ScSeS (No. 12), neutral H interstitial defect, 36-site supercell
functional: r2SCAN
maximum change in position of a host atom: 0.231 angstrom